DFT results

Task: estimate the r²SCAN-D4/SMD//B3LYP-D4 result for the aqueous cleavage of the Si-O bond of Si(CH3)3-OSi(OH)3 (a cluster model of a silylated oxide or low-k film) by NH2OH (by its O) (3 additional explicit water molecules, 1 M etchant, direct pathway without adduct formation) (remark: this method missed its lab check; a lower path may exist).
Answer: Gibbs free energy of activation ΔG‡ at 25 °C for the greatest climb from the reactants or any previously reached minimum 116.7 kJ/mol and base-10 logarithm of the per-bond Eyring rate in s⁻¹ at 25 °C and an etchant concentration of 1 mol L⁻¹ -7.6

Q: What does ωB97M-V/C-PCM//B3LYP-D4 give for the aqueous cleavage of the Si-O bond of Si(CH3)3-OSi(OH)3 (a cluster model of a silylated oxide or low-k film) by F⁻ (3 extra explicit H2O, [etchant] = 1 M, associative pathway) (remark: this method missed its lab check)?
A: The Gibbs free energy of activation ΔG‡ at 25 °C for the greatest climb from the reactants or any previously reached minimum is 86.9 kJ/mol and the base-10 logarithm of the per-bond Eyring rate in s⁻¹ at 25 °C and an etchant concentration of 1 mol L⁻¹ is -2.4.

Task: estimate the PBE0-D3(BJ)/SMD//B3LYP-D4 result for aqueous-phase Ge-O bond scission by H₃PO₄ in the SiGe oxide model cluster Ge(OH)₃-OSi(OH)₃ (3 extra explicit H2O, [etchant] = 1 M, associative pathway) (remark: this method missed its lab check).
Answer: Gibbs free energy of activation ΔG‡ at 25 °C for the greatest climb from the reactants or any previously reached minimum 45.5 kJ/mol and base-10 logarithm of the per-bond Eyring rate in s⁻¹ at 25 °C and an etchant concentration of 1 mol L⁻¹ 4.8

Task: estimate the LC-ωPBE-D3(BJ)/SMD//B3LYP-D4 result for oxidative attack of aqueous HO₂⁻ on the Ge–H bond of Ge(OH)₃-H (3 additional explicit water molecules, 1 M etchant, stepwise oxidation) (remark: this method missed its lab check; ωB97M-V's barriers for Ge and SiGe are far above those from measured etch rates).
Answer: Gibbs free energy of activation ΔG‡ at 25 °C for the greatest climb from the reactants or any previously reached minimum 122.2 kJ/mol and base-10 logarithm of the per-bond Eyring rate in s⁻¹ at 25 °C and an etchant concentration of 1 mol L⁻¹ -8.6

Q: What does ωB97M-V/C-PCM//B3LYP-D4 give for the aqueous oxidation of the Si-Si bond of Si(OH)3-SiH3 (a cluster model of silicon) by peracetic acid with HF (3 extra explicit H2O, preassociated etchant at 1 mol/L, multistep oxidation) (remark: this method missed its lab check)?
A: The Gibbs free energy of activation ΔG‡ at 25 °C for the greatest climb from the reactants or any previously reached minimum is 86.5 kJ/mol and the common logarithm of the transition-state theory (TST) rate per bond per second with 1 molar pre-associated etchant at 25 °C is -2.4.

Task: estimate the r²SCAN-D4/SMD//B3LYP-D4 result for Ge-Si bond breaking by F⁻(aq) in SiGe modeled as a GeH(SiH₃)F-SiH₃ cluster (3 extra explicit H2O, [etchant] = 1 M, associative pathway) (remark: this method missed its lab check; ωB97M-V's barriers for Ge and SiGe are far above those from measured etch rates).
Answer: Gibbs free energy of activation ΔG‡ at 25 °C for the greatest climb from the reactants or any previously reached minimum 141.9 kJ/mol and base-10 logarithm of the per-bond Eyring rate in s⁻¹ at 25 °C and an etchant concentration of 1 mol L⁻¹ -12.1

Task: estimate the r²SCAN-D4/SMD//B3LYP-D4 result for the aqueous cleavage of the Si-N bond of Si(OH)3-NH2 (a cluster model of silicon nitride) by acetic acid (3 extra explicit H2O, [etchant] = 1 M, associative pathway) (remark: this method missed its lab check; ωB97M-V's Si-N barriers are far below those from measured etch rates).
Answer: Gibbs free energy of activation ΔG‡ at 25 °C for the greatest climb from the reactants or any previously reached minimum 29.4 kJ/mol and base-10 logarithm of the per-bond Eyring rate in s⁻¹ at 25 °C and an etchant concentration of 1 mol L⁻¹ 7.6

Task: estimate the ωB97M-V/SMD//B3LYP-D4 result for the Si-N bond-breaking reaction in wet etching of silicon nitride (modeled as a Si(OH)₃-NH₂ cluster) by aqueous HF₂⁻ with NH₄⁺ (associative route in 1 M pre-associated etchant with 3 extra explicit solvent waters) (remark: this method missed its lab check; ωB97M-V's Si-N barriers are far below those from measured etch rates).
Answer: Gibbs free energy of activation ΔG‡ at 25 °C for the greatest climb from the reactants or any previously reached minimum 20.4 kJ/mol and common logarithm of the transition-state theory (TST) rate per bond per second with 1 molar pre-associated etchant at 25 °C 9.2

Q: What does ωB97M-V/C-PCM//B3LYP-D4 give for the breaking of the Si-N bond in a cluster model of SiCN, Si(OH)₃-NHCH₃, on reaction with OH⁻ in the aqueous phase (3 extra explicit H2O, [etchant] = 1 M, associative pathway) (remark: this method missed its lab check; ωB97M-V's Si-N barriers are far below those from measured etch rates)?
A: The Gibbs free energy of activation ΔG‡ at 25 °C for the greatest climb from the reactants or any previously reached minimum is 50.1 kJ/mol and the base-10 logarithm of the per-bond Eyring rate in s⁻¹ at 25 °C and an etchant concentration of 1 mol L⁻¹ is 4.0.

Task: estimate the ωB97M-V/SMD//B3LYP-D4 result for the cleavage of the Si–H bond in the SiGe cluster model Si(GeH₃)₂F-H by aqueous F⁻ (3 extra explicit H2O, [etchant] = 1 M, associative pathway) (remark: this method missed its lab check).
Answer: Gibbs free energy of activation ΔG‡ at 25 °C for the greatest climb from the reactants or any previously reached minimum 97.6 kJ/mol, base-10 logarithm of the per-bond Eyring rate in s⁻¹ at 25 °C and an etchant concentration of 1 mol L⁻¹ -4.3 and Eyring log(k2/M⁻¹ s⁻¹) per bond at 25 °C and infinite dilution -4.3

Task: estimate the LC-ωPBE-D3(BJ)/SMD//B3LYP-D4 result for the cleavage of the Si–N bond of the silicon nitride cluster model Si(NHSiH₃)₂F-NHSiH₃ by HCl in aqueous solution (associative route in 1 M pre-associated etchant with 3 extra explicit solvent waters) (remark: this method missed its lab check; ωB97M-V's Si-N barriers are far below those from measured etch rates).
Answer: maximum Gibbs energy rise from the reactants or any on- or off-path minimum to a later transition state at 25 °C 93.5 kJ/mol and common logarithm of the transition-state theory (TST) rate per bond per second with 1 molar pre-associated etchant at 25 °C -3.6

Q: What does LC-ωPBE-D3(BJ)/SMD//B3LYP-D4 give for the aqueous cleavage of the B-O bond of [B(OH)2F-OSiH3]⁻ (a cluster model of borosilicate glass) by acid hydrolysis with H3O⁺ (extra explicit H2O: 3, etchant: 1 mol/L, mechanism: dissociative) (remark: this method missed its lab check)?
A: The Gibbs free energy of activation ΔG‡ at 25 °C for the greatest climb from the reactants or any previously reached minimum is 38.2 kJ/mol and the base-10 logarithm of the per-bond Eyring rate in s⁻¹ at 25 °C and an etchant concentration of 1 mol L⁻¹ is 6.1.

Q: What does PBE0-D3(BJ)/SMD//B3LYP-D4 give for the aqueous cleavage of the Si-O bond of Si(OH)F2-OSiH3 (a cluster model of SiO2) by HF (3 further explicit waters, etchant at 1 mol/L, associative path) (remark: this method missed its lab check)?
A: The Gibbs free energy of activation ΔG‡ at 25 °C for the greatest climb from the reactants or any previously reached minimum is 38.0 kJ/mol and the base-10 logarithm of the per-bond Eyring rate in s⁻¹ at 25 °C and an etchant concentration of 1 mol L⁻¹ is 6.1.

Task: estimate the PBE0-D3(BJ)/SMD//B3LYP-D4 result for the aqueous cleavage of the Si-N bond of Si(OH)3-NH2 (a cluster model of silicon nitride) by water (helped by acetic acid) (explicit solvation by 3 further H2O, 1 mol dm⁻³ etchant, associative mechanism as an alternative to the lowest route found) (remark: this method missed its lab check; ωB97M-V's Si-N barriers are far below those from measured etch rates).
Answer: Gibbs free energy of activation ΔG‡ at 25 °C for the greatest climb from the reactants or any previously reached minimum 23.6 kJ/mol

Q: What does PBE0-D3(BJ)/SMD//B3LYP-D4 give for the aqueous cleavage of the Hf-O bond of Hf(OH)2F-OHf(OH)3 (a cluster model of HfO2) by water (3 further explicit waters, in pure water, hydrolysis) (remark: this method missed its lab check; the metal has fewer neighbors than in many solids, so may react far more easily than its film; the metal may hold too few waters; ωB97M-V's barriers on metals are below measured ones; forms with a further bridge, which can be much lower, were left out)?
A: The Gibbs free energy of activation ΔG‡ at 25 °C for the greatest climb from the reactants or any previously reached minimum is 51.0 kJ/mol and the log10 of the per-bond transition state theory rate in s⁻¹ at 25 °C in pure H2O is 3.9.

Task: estimate the LC-ωPBE-D3(BJ)/SMD//B3LYP-D4 result for the aqueous cleavage of the As-O bond of As(OH)2-OAs(OH)2 (a cluster model of the native oxide of a III-V compound of As) by OH⁻ (3 extra explicit H2O, [etchant] = 1 M, associative pathway) (remark: this method missed its lab check).
Answer: Gibbs free energy of activation ΔG‡ at 25 °C for the greatest climb from the reactants or any previously reached minimum 58.6 kJ/mol and base-10 logarithm of the per-bond Eyring rate in s⁻¹ at 25 °C and an etchant concentration of 1 mol L⁻¹ 2.5